Simulation summary

[r²SCAN+rVV10] Bi₈Ni₃Ca₄ (P4̄m2, #115): average QTAIM charge of Ca = 1.37 e, average QTAIM charge of Ni = -0.40 e, average QTAIM charge of Bi = -0.54 e
[HSE] Pb₃Se₂Br₂ (C2/m, #12): computed bandgap energy = 1.69 eV [lab value: Pb3Se2Br2 (cubic): band gap 1.48 eV]
[r²SCAN+rVV10] C12H12O6P2Pb (C2/c): second-order elastic constant C44 = 18.2 GPa, second-order elastic constant C55 = 7.5 GPa, second-order elastic constant C66 = 8.2 GPa, second-order elastic constant C15 = 6.1 GPa, second-order elastic constant C25 = -0.7 GPa, second-order elastic constant C35 = 0.0 GPa
[r²SCAN shifted to the HSE06 gap] Cd₃O₂S (Cc, #9): refractive index nc at 589 nm = 2.27, n(589 nm) for E ⊥ bc = 2.36, RI at 589 nm (along b) = 2.37
[r²SCAN] Pt₃Ir₂V₃ (Immm, #71): second-order elastic constant C44 = 199 GPa, second-order elastic constant C55 = 145 GPa, second-order elastic constant C66 = 179 GPa
[r²SCAN] In₃O₇P (R3m, #160): second-order elastic constant C11 = 128 GPa, second-order elastic constant C12 = 96.2 GPa, second-order elastic constant C13 = 125 GPa, second-order elastic constant C33 = 228 GPa, second-order elastic constant C44 = 43.7 GPa, second-order elastic constant C14 = -4.4 GPa
[r²SCAN] YbP₂O₆ (Cc, #9): E_form = -2.67 eV atom⁻¹
[r²SCAN] InZnSr₂O₅ (Cmc2₁, #36): NN Zn–O separation = 1.93 Å, NN In–O separation = 2.16 Å, NN Sr–O separation = 2.45 Å
[r²SCAN] Ga₅ZnIr₆ (Cmmm, #65): ρλ figure of merit along the worst transport axis = 21.4 ×10⁻¹⁶ Ω m²
[r²SCAN] La2ScAgO (P4/mmm): reflectance at 450 nm = 44 %, reflectance at 550 nm = 61 %, reflectance at 633 nm = 60 %, reflectance at 650 nm = 58 %
[r²SCAN] La2Ni3CuP4 (P-4m2): NN Ni–P separation = 2.29 Å, NN Cu–P separation = 2.40 Å, NN La–P separation = 3.08 Å
[HSE] YSbS₃ (P2₁/m, #11): computed smallest direct band-gap energy Eg,dir = 1.53 eV, computed band gap in the presence of spin-orbit coupling = 1.36 eV, computed direct gap Eg,dir with spin-orbit coupling included = 1.48 eV
[r²SCAN] TiSc₂P₃ (C2/m, #12): reflectance at 450 nm = 42 %, reflectance at 550 nm = 43 %, reflectance at 633 nm = 41 %, reflectance at 650 nm = 41 %
[r²SCAN] InPt₂Mg (P4/mmm, #123): abs(CQ) for In = 39.1 MHz, highest ν_NQR(In) = 6.51 MHz
[HSE] PdSrO₃ (Pnma, #62): computed bandgap energy = 1.28 eV
[r²SCAN] Sn₂Mg₅Ca (Immm, #71): electric field gradient (EFG) Vzz at calcium nuclei = 2.14 ×10²¹ V/m², EFG asymmetry (Ca) = 0.01, abs(CQ) for Ca = 2.11 MHz, highest ν_NQR(Ca) = 0.453 MHz, electric field gradient (EFG) Vzz at tin nuclei = -4.75 ×10²¹ V/m², EFG asymmetry (Sn) = 0.69
[r²SCAN] Hf5Al2C3 (R-3m): ρλ figure of merit along the worst transport axis = 79.0 ×10⁻¹⁶ Ω m²
[r²SCAN] AlNi₄Fe₃ (I4/mmm, #139): abs. cross section per particle volume (small sphere in water, 400–700 nm) = 14 μm²/μm³, abs. cross section per particle volume (small sphere in water, 700–1350 nm) = 5.8 μm²/μm³
[r²SCAN] Ru₅CoHf₂B₂ (P4/mbm, #127): magnitude of the Co spin magnetic moment with spin-orbit coupling = 2.24 μ_B, net spin magnetic moment including spin–orbit interaction = 3.16 μB per formula unit
[r²SCAN] Cr₅C₂ (C2/c, #15): plasma energy = 2.58 eV, rms band velocity at the Fermi level = 1.99 ×10⁵ m/s, figure of merit ρ0λ = 15.7 ×10⁻¹⁶ Ω m², minimum plasma energy ħω_p = 2.20 eV, maximum plasma frequency = 2.89 eV, ρλ product along the best axis = 12.6 ×10⁻¹⁶ Ω m²
[r²SCAN] Ca₂SbO₂Se₂ (C2/m, #12): NN Sb–O separation = 2.09 Å, NN Ca–O separation = 2.26 Å, NN Sb–Se separation = 2.77 Å
[r²SCAN] SrNi4Ge6 (I-42m): ε2 at 3 eV excluding the intraband (Drude) term = 16, ε2 at 5 eV excluding the intraband (Drude) term = 8.7
[r²SCAN] SnGaPt₄ (P4/mmm, #123) (remark: metallic, and in good metals electrons carry most of the heat): electronic thermal conductivity LσT at 300 K (Wiedemann–Franz) = 150 W/(m K), K/μ = 4.55, longitudinal elastic wave velocity (vl) = 3.91 km/s, S-wave velocity VS = 1.61 km/s, average elastic wave velocity vm = 1.82 km/s, θD = 207 K, minimum lattice thermal conductivity κ_min = 0.58 W/(m K)
[r²SCAN+U+rVV10] MoCuRbBr₆ (C2, #5): NN Cu–Br separation = 2.46 Å, NN Mo–Br separation = 2.59 Å, NN Rb–Br separation = 3.35 Å